* an adlayer of CH3O on Ru(0001), 1.02 nm² cell: rev-vdW-DF2 Φ at 11.8 adsorbates per nm² 3.48 eV, adsorbate Bader charge, averaged over the adlayer, at 11.8 adsorbates/nm² -0.50 e
* alpha-Ge, Fe interstitial, charge-state-specific ground-state geometry: DD-r²SCAN relaxation volume for q = +1, E_F at the VBM 9.2 Å³, ΔV_rel (q = +1, E_F = E_C) 17.0 Å³, change in formation energy per unit tensile biaxial strain in the (001) plane for charge state +1 with the Fermi level at the valence band maximum -55 meV/%, dE_f/dε for uniaxial stress ∥ [110] (ε > 0 in tension, q = +1, E_F = E_VBM, min. over orientations) -31 meV/%, max ∂E_form/∂ε for [110] uniaxial stress, tension positive, maximum taken over orientations, charge state q = +1, ε_F = VBM -23 meV/%
* NiCp(NO) adsorbed on Ni/Si-terminated NiSi(010) (axes b < a < c): rev-vdW-DF2 (remark: this method missed its lab check on binding energies) harmonic free energy of adsorption at 10 Pa and 200 °C -1.51 eV, harmonic free energy of adsorption at 10 Pa and 300 °C -1.24 eV, harmonic free energy of adsorption at 10 Pa and 400 °C -0.97 eV
* HfCp2Me2 adsorbed on bare α-MoO3(010), coverage 0.77 per nm², intact: rev-vdW-DF2//r²SCAN+rVV10 (remark: not checked against measurements; partly dissociated, with a bond stretched by over 18%; the gap nearly closes, so it's sensitive to the cell and method; at best metastable, as a reacted form is lower in r2SCAN+rVV10) adsorption energy (negative if bound) -1.25 eV
* Cl on S's site in free-standing monolayer WS2 (2H) under 2% biaxial tension: rev-vdW-DF2 (remark: depends on the cell's size; a carrier spreads over the cell; such values missed their lab check) ε(+/0) − E_v 1.01 eV, E_c − ε(+/0) 0.44 eV, defect level ε(+1/0) with respect to the vacuum level -4.86 eV
* gas-phase reaction Ta(iPr)F4 → TaHF4 + propene: transition-state theory on ωB97M(2)//PBE0-D3(BJ) (remark: not checked against measurements) log10[k∞(200 °C)/s⁻¹] -3.1, log10[k∞(300 °C)/s⁻¹] -0.3, log10[k∞(400 °C)/s⁻¹] 1.6
* amorphous form of HfF₄, top Hf atom (originally bonded to 6 F) carrying 1 Br (the surface has 1 F fewer), 1.39 nm² surface cell: r²SCAN+rVV10 (remark: one site of one small amorphous model) QTAIM charge of the Hf atom 2.77 e, outward movement of the Hf atom 0.00 Å, shortest Hf–surface bond length 2.06 Å, N_b(Hf–surface), remaining 4
* bare Mo(110), surface Mo atom (bonded to H and 10 Mo, and to C of the adsorbate; 0.1 Å above the adsorbate-free surface's top heavy atom) beside reacted AlHMe2 (split into CH3Al (on Mo), H (on Mo) and CH3 (on Mo)), coverage 0.89 per nm²: PBEsol ΔSCF on r²SCAN+rVV10 geometries (remark: its lab check passed, but had no case like this; other products may be lower) binding energy of the Mo 3d5/2 photoemission line (zero at the Fermi level, calibrated using one measured line) 227.79 eV, Mo 3d5/2 chemical shift referenced to the substrate's own Mo 3d5/2 line -0.10 eV
* reaction Rh(acac)(CO)2(g) + 1/2 SiH4(g) → Rh(s) + 1/2 SiH3OC(CH3)(CHC(CH3)(O))(g) + 2 CHCOH(g) + 1/2 CO2(g), acac: acetylacetonate: optB88-vdW//rev-vdW-DF2 (remark: this method missed its lab check, putting depositions too far uphill) reaction energy (electronic) 4.95 eV, free energy change of the reaction at 200 °C, 1 bar of each gas 3.62 eV, free energy change of the reaction at 300 °C, 1 bar of each gas 3.37 eV, free energy change of the reaction at 400 °C, 1 bar of each gas 3.11 eV
* a-InGaZnO₄ cooled at a rate of 3 × 10¹² K/s, O atom (neighbours Ga at 1.89 Å (which has 5 O), In at 2.17 Å (6 O), In at 2.24 Å (6 O), In at 2.36 Å (6 O)), defect-free, melt-quenched sample 4, broadened by 1 eV, energy scale aligned to the experimental peak of ZnO: r²SCAN with a full core hole (remark: such values missed their lab check; a learned potential made the glass) photon energy at which the O K-edge absorption cross section first reaches 0.25 Mb 532.06 eV, spectral centroid E_c of the oxygen K-edge absorption in the range 528 to 548 eV 538.26 eV, position of the 1st of 2 absorption peaks at the O K edge 533.5 eV, energy position of oxygen K-edge XANES peak 2 of 2 538.7 eV
* hydroxylated (101) face of α-cristobalite (SiO₂) bearing 4.9 Q³ silanols per nm², etch step (*O)2SiF2 + CHF3(g) → (*O)SiF3 + *OCHF2 (CHF3 breaking the Si-O back bond; once the site has reacted with 1 HF), 1.63 nm² surface cell: r²SCAN+rVV10 calculated HOMO–LUMO gap of the thin slab before the step, including surface states 6.62 eV, calculated thin-slab bandgap (transition state, surface states included) 2.42 eV, calculated band gap of the thin slab with adsorbed products, including surface states 6.62 eV
* an isolated pair of neutral F and Na atoms, lowest electronic state found, spin-unrestricted: scalar-relativistic r²SCAN difference between the numbers of majority- and minority-spin electrons at 1.2 Å 0.00, difference between the numbers of majority- and minority-spin electrons at 1.3 Å 0.00, difference between the numbers of majority- and minority-spin electrons at 1.4 Å 0.00, difference between the numbers of majority- and minority-spin electrons at 1.5 Å 0.00